[B3LYP-D4/C-PCM] HF2⁻-induced Si–Si cleavage of Si(OH)3-SiH3 in water (cluster model for Si), associative pathway, 2 additional explicit waters, etchant concentration 1 mol/L (remark: this method missed its lab check): Gibbs free energy at 25 °C of the upper point relative to the lower point (points taken from the ωB97M-V barrier) = 72.2 kJ/mol
[r²SCAN+rVV10] initially bare Al(110), after adsorbing 13.3 N per nm², 0.90 nm² cell (remark: a rebuilt layer, which a real surface needn't reach): mean Bader charge before modification of surface Al bonded to 3 N of the added atoms = -0.07 e, q_Al from Bader analysis, averaged over surface Al with 3 bonded added N, after modification = 2.38 e, mean Al–Al back-bond length before modification, for back bonds that stay intact, surface Al bonded to 3 of the added N = 2.793 Å, mean bond distance from surface Al carrying 3 added N to its back-bonded Al neighbours, intact bonds, after modification = 3.006 Å
[CCSD(T)//ωB97X-D3(BJ)] gas-phase dissociative ionization e⁻ + InH2(tBu) → InH(tBu) + H⁺ + 2 e⁻ (remark: not checked against measurements): thermodynamic threshold (T = 0 K) = 16.55 eV
[r²SCAN] O2 molecule at an interstitial site in amorphous InGaZnO with an In:Ga:Zn ratio of 2:1:3, averaged over sites lining the voids (remark: a learned potential made the glass; not checked against measurements, and a related check on crystals missed): trap depth Ec − Et (0/2-) = 0.44 eV, trap depth Ec − Et (0/-) = 0.46 eV, trap depth Ec − Et (-/2-) = 0.43 eV
[CCSD(T)//PBE0-D3(BJ)] gas-phase reaction BiH2(iPr) → BiH + C3H8 (remark: not checked against measurements; the products need a change of spin): one-step enthalpic barrier at 298 K = 142.2 kJ/mol
[rev-vdW-DF2//r²SCAN+rVV10] bare TiN(100) slab, reaction MoO2Br2 → MoO2Br* + Br* at a full inhibitor layer of butanethiol (bound by BuSH → C4H9S* + ½ H2; 5.6 per nm²), less one molecule per cell,, surface cell area 1.78 nm² (remark: not checked against measurements; other bonds change too; the inhibitors move aside, over an unknown barrier; the reference layer relaxed to a lower form): reaction energy to the adsorbed products, relative to the separated reactants = -1.85 eV
[ωB97X-D3(BJ)] vapor-phase conversion of RhCl(CO)2 and SiH2I2 into RhI(CO)2 and SiH2ClI by exchange of ligands: first reactant's reacting Rh–Cl bond length = 2.24 Å, BO_Mayer(Rh–Cl) of the reacting bond in reactant 1 = 0.84, net charge on the Rh atom in reactant 1 by Hirshfeld partitioning = 0.27 e, internuclear distance of the reacting Si–I bond in the second reactant = 2.41 Å, Si–I Mayer bond order in the second reactant (reacting bond) = 1.18, q_Hirshfeld(Si) in reactant 2 = 0.24 e
[PBEsol + defect scattering theory] trigonal Ni-Al compound Ni2Al3 in P-3m1, no. 164, Ti substituting for Al, Al site, Wyckoff position 2d (remark: not checked against measurements): isotropic average of the dilute-limit defect resistivity per at.% = 15.3 μΩ cm per at.%
[DD-PBE0 on r²SCAN geometries] ruthenium interstitial in amorphous HfSiO4, Fermi level in the centre of the gap (remark: not checked against measurements; a learned potential made the glass): thermodynamically stable charge state = 2 e
[r²SCAN] GaN in P63mc, Ni on Ga's site at the threading screw (c-type) dislocation, Burgers vector [0001], line along [0001], lowest core structure found, one defect per 10.4 Å of line (remark: this method missed its lab check in Si): dislocation binding energy of the defect with charge 0, positive if attractive = 2.51 eV, dislocation binding energy of the defect with charge -1, positive if attractive = 2.01 eV
[LAK on r²SCAN geometries] underdense amorphous InGaZnO4 of density 4.75 g/cm³, H atom (of a hydroxyl; nearest O at 0.980 and 2.08 Å; its O has In at 2.22 Å (which has 5 O), In at 2.27 Å (5 O), In at 2.33 Å (5 O)) at an O vacancy holding two H (charge +2; as one H on metal and a hydroxyl; the missing O was bonded to 2 In, 1 Ga and 1 Zn; nearest metals Ga at 1.9 Å, In at 2.2 Å, In at 2.6 Å, Zn at 2.6 Å and Zn at 3.5 Å) (remark: such values missed their lab check, which had only other elements; a learned potential made the glass): ²H C_Q = 0.256 MHz, quadrupolar asymmetry = 0.07
[PBE0-D3(BJ) on r²SCAN+rVV10 geometries] organosilicate glass (SiCOH) with one methyl group to three Si (modelled as Si30C10O55H30), reaction Si-CH3 + HF → Si-F + CH4 of one molecule with one Si-CH3 bond, lowest found in a search over such bonds (remark: barely checked against measurements; the glass is a bond-switching model; probably about 0.2 eV too low, to judge by coupled cluster on molecules): ΔE‡ (relative to the separated gas molecule and glass) = 1.38 eV
[HSE06] vacant O site in amorphous Ga–Zn oxide (Ga:Zn = 1:2), O coordination 1 Ga + 2 Zn, mean of 5 sites (remark: a learned potential made the glass; probably too shallow; leaves out levels buried in the valence band): filled Kohn-Sham defect level relative to the conduction band minimum, charge 0 = -1.97 eV
[rev-vdW-DF2] surface-bound SiClI on silicon-terminated CoSi2(111): shortest adsorbate-to-substrate Si–Co bond distance = 2.22 Å, shortest silicon-silicon bond from adsorbate to surface = 2.38 Å, internal Cl-Si bond length of the adsorbate = 2.09 Å, internal Si-I bond length of the adsorbate = 2.49 Å
[r²SCAN with HSE06 band edges] α-Si3N4 in P31c, no. 159, Nb substituting for Si, 6c Wyckoff site, 4 N neighbors at an average of 1.74 Å, chemical potentials referenced to the elemental phases (Δμi = 0) (remark: not checked against measurements): formation energy (EF = Eg/2) = 2.74 eV, most stable charge state with the Fermi level at midgap = 1 e
[r²SCAN+rVV10] a-SiO2 (4.1 OH/nm²), reaction O-[C4H12NSi]* + Ta(NMe2)5 → O-Ta(NMe2)4* + [C4H12NSi]NMe2 (Ta(NMe2)5 = pentakis(dimethylamido)tantalum) at a full inhibitor layer of bis(dimethylamino)dimethylsilane (bound by SiMe2(NMe2)2 + H* → SiC4H12N* + C2H7N; 2.1 per nm²), surface cell area 1.45 nm² (remark: not checked against measurements; one patch of a glass that a learned potential made; the slab has a lower form): reaction energy to the adsorbed products, relative to the separated reactants = 1.08 eV, ΔE_rxn (separated reactants → separated products) = 0.22 eV